First-principles data

Formula	Space group	System	Theory	Remark	Result
HfP₂S₆	Fdd2, orthorhombic	-	r2SCAN	-	net moment 0.0 μB/atom
GeC₄F₂	P2₁, monoclinic	-	r²SCAN+rVV10	-	volume 14 Å³/atom
BaAl₂Ge₄	I4/mmm, tetragonal	-	r2SCAN	-	energy of formation -0.3 eV/atom
ZrSeCl2	Pnma	-	r2SCAN	-	density 3.42 g/cm³; cohesive energy 4.58 eV/atom
BaYAgSe₃	Cmcm, orthorhombic	-	HSEsol	-	energy of formation -1.8 eV/atom
LiPbLuO₄	Imma, orthorhombic	-	r2SCAN	-	density 7.60 g/cm³; cohesive energy 5.05 eV/atom
NiFe₃O₆	P2₁, monoclinic	-	r²SCAN+U	-	net moment 0.0 μB/atom
CeAl2	Fd-3m	-	PBE	-	net moment 0.3 μB/atom
K₂Ba₂V₃F₁₂	P-3, trigonal	-	r²SCAN+U	-	energy of formation -3.4 eV/atom
Be3As2	P42/nmc	-	diffusion Monte Carlo on cohesion (with LDA's fixed nodes)	-	cohesive energy by diffusion Monte Carlo 3.31 eV per atom
Mn₃Fe	P6₃/mmc, hexagonal	no spin	PBE	-	density 8.68 g/cm³; cohesive energy 4.11 eV/atom; states at Fermi level 1.27 per eV per atom
NaHf₂VF₁₁	C2/m, monoclinic	-	a test of r²SCAN+U's magnetic order (no splitting calculated)	-	mean altermagnetic splitting in HSE06 0.000 eV
BaLaLuO₄	Pnma, orthorhombic	-	HSEsol	-	net moment 0.0 μB/atom
CsKZrF₆	F-43m, cubic	-	r²SCAN0	-	energy of formation -3.7 eV/atom
Ti₅CuP₂	C2, monoclinic	-	r2SCAN	the magnetic order is undecided	net moment 0.1 μB/atom
KNaGeB₃	R-3m, rhombohedral	-	r2SCAN	-	volume 18 Å³/atom
CuMnO(SO₄)	C2/c, monoclinic	-	a test of r²SCAN's magnetic order (no splitting calculated)	-	mean altermagnetic splitting in HSE06 0.000 eV
Lu₁₀Mn₁₂CuC₁₈	I-43m, cubic	-	r2SCAN	-	energy of formation -0.3 eV/atom
AgCrF₄	Fdd2, orthorhombic	-	r²SCAN+U	-	volume 13 Å³/atom
BaSrTc₂O₆	P6₃/mmc, hexagonal	-	HSE06	-	theoretical band gap 2.8 eV
Li₂RhPb	F-43m, cubic	-	r2SCAN	-	net moment 0.0 μB/atom
CoSiTe₃	R-3, rhombohedral	-	r²SCAN+rVV10	-	theoretical band gap 0.5 eV
Li₃Fe₂O₅	C2/m, monoclinic	-	r²SCAN+U	-	volume 9 Å³/atom
V₂PO₄N	Cc, monoclinic	-	r²SCAN+rVV10	-	energy above competing phases 61 meV/atom